Simulation summary

Formula	Space group	System	Functional	Remark	Result
CdSnAsSb(11-20)	R3m	film thickness 8.9 Å	r2SCAN+SOC	-	electron affinity 4.41 eV
NbAgGa2	P4/mmm	Zn replacing Ga (ZnGa), 1-in-16 replacement	r2SCAN	-	density of states within about 0.4 eV of the Fermi level 0.288 states/eV per atom
Mg2ScTaO6	R3	Ti substituting for Sc, 1 in 4	r2SCAN+rVV10	-	net spin moment of the cell 1 μB; largest spin moment on one atom 0.829 μB
Hf4S7Se	-	sheet	PBEsol	-	ionization potential 6.07 eV
Rb5Co2O4	P-1	-	r2SCAN0	doubtful	calculated widest gap near the Fermi level 3.330 eV
Pb3SnTe4	C2/m	-	r2SCAN	-	volume 34.3 Å³ per atom
VPdAu	I4mm	(110) surface, 7.8 Å film	LDA	-	net magnetic moment 0.29 μB per atom
Sn3Si2	Imm2	-	PET-OMAD-S (machine-learned potential)	-	formation energy 0.11 eV per atom